Simulation summary

Crystal; Space group; System; Method; Remark; Substitution energy [eV]
CuYSi; P4/nmm; Si-site Ga (Ga(Si)), 1 of 8 replaced; r2SCAN meta-GGA; -; 0.45
BZO; I4/mcm; Zr-site Re (Re(Zr)), 1 of 6 replaced; HSE06 hybrid DFT; doubtful: it includes the strain energy of another functional's geometry; 6.64
Ba2LaTaO6; R-3; N substituting for O, 1 in 18; r2SCAN+D3(BJ)-ATM; -; 5.38
AlCo₂Si₂; P3̄m1; Co-site Fe (Fe(Co)), 1 of 18 replaced; r2SCAN meta-GGA; -; 0.85
Hf3Ge2; P4/mbm; Sr substituting for Hf (4-fold site), 1 in 18; r2SCAN+SOC; doubtful: it includes the strain energy of another functional's geometry; 3.09
VNb₂Ta₃C₆; P3m1; Ta-site Ti (Ti(Ta)) (site 2 of 3), 1 of 12 replaced; r2SCAN+SOC; doubtful: it includes the strain energy of another functional's geometry; -1.02
Cd4Hg2S3Se3; Pmm2; As substituting for Se (site 1 of 3), 1 in 6; r2SCAN meta-GGA; -; 2.17
Pd₂SbTe₃; P3̄; Sb-site Bi (Bi(Sb)), 1 of 6 replaced; HSE06 hybrid DFT; -; -0.02
cubic Laves phase TiCo2; -; K substituting for Ti, 1 in 8; HSE06 hybrid DFT; -; 5.19
L12 Cu₃Pt; -; Pt-site Si (Si(Pt)), 1 of 8 replaced; N12; -; -0.30
Sn3Ge2; F222; Al substituting for Sn (site 2 of 3), 1 in 18; DFT (PBEsol); -; 0.15
ZrHfCTe; P6₃mc; Te-site P (P(Te)), 1 of 8 replaced; PET-MAD-S 1.6 (machine-learned potential); -; -0.57
PtPdSb₂; P3̄m1; Sb-site Sn (Sn(Sb)), 1 of 18 replaced; WC; doubtful: it includes the strain energy of another functional's geometry; -0.34
CuPt₇; Fm3̄m; Cu-site Ag (Ag(Cu)), 1 of 4 replaced; AM05; doubtful: it includes the strain energy of another functional's geometry; 0.51
Sn₃HfS₂Se₆; P2/m; S-site P (P(S)), 1 of 4 replaced; HSE06+D3(BJ); doubtful: it includes the strain energy of another functional's geometry; 2.37
Hg₆CdTe₇; Cm; Te-site As (As(Te)) (site 6 of 7), 1 of 21 replaced; r2SCAN+SOC; doubtful: it includes the strain energy of another functional's geometry; 0.84
TiWCo3Al3; P-4m2; Ni substituting for Co (next to 4 Al, 4 Co and 4 W), 1 in 12; r2SCAN meta-GGA; doubtful: it includes the strain energy of another functional's geometry; -0.16
HgAg₂GeSSe₃; Cm; Ge-site Bi (Bi(Ge)), 1 of 4 replaced; PBEsol+D3(BJ); doubtful: it includes the strain energy of another functional's geometry; 1.09
Tl2Hg3Se4; C2/c; P substituting for Se (site 1 of 2), 1 in 16; HSE06 hybrid DFT; doubtful: it includes the strain energy of another functional's geometry; 2.15
TiNbCN; I41md; Ta substituting for Nb, 1 in 8; DFT (PBEsol); -; -0.11
Al₃AgAs₂Te₂; P4̄m2; Te-site Se (Se(Te)), 1 of 8 replaced; DFT-LDA; doubtful: it includes the strain energy of another functional's geometry; -0.57
GaBPSb; P3m1; Sn substituting for P, 1 in 9; HSE06 hybrid DFT; doubtful; 2.58
CdAg₂GeS₄; Pmn2₁; Ge-site Sn (Sn(Ge)), 1 of 4 replaced; optB88-vdW; doubtful: it includes the strain energy of another functional's geometry; -0.01
SnCuLa₃S₇; P6₃; Cu-site Zn (Zn(Cu)), 1 of 4 replaced; HSE06 hybrid DFT; doubtful: it includes the strain energy of another functional's geometry; 0.94
AgAu₄Mn; P4/mmm; Mn-site Mo (Mo(Mn)), 1 of 4 replaced; rMS-RPBEl; "not the ground state; doubtful: it includes the strain energy of another functional's geometry"; 2.24
Co₃SrGe₂; P6/mmm; Ge-site As (As(Ge)), 1 of 12 replaced; r2SCAN-L; doubtful: it includes the strain energy of another functional's geometry; -0.42
Sc₇Si₂Te₂; Imm2; Te-site P (P(Te)) (7-fold site), 1 of 6 replaced; DFT (PBEsol); -; -0.36
Cu₄Au₄Ge; I4/mmm; Au-site In (In(Au)), 1 of 12 replaced; HSE06 hybrid DFT; doubtful; -0.06
D022 tantalum trialuminide; I4/mmm; Al-site Pt (Pt(Al)) (site 2 of 2), 1 of 27 replaced; r2SCAN meta-GGA; doubtful; -0.86
PdTa; P4/nmm; Pd-site Li (Li(Pd)), 1 of 16 replaced; r2SCAN meta-GGA; -; 1.42
Ti2W2N3; I4/mmm; C substituting for N (next to 4 Ti and 2 W), 1 in 15; DFT (PBEsol); -; 1.42
Sn₄AgAu; C2/m; Sn-site Ga (Ga(Sn)), 1 of 16 replaced; r2SCAN meta-GGA; -; -0.09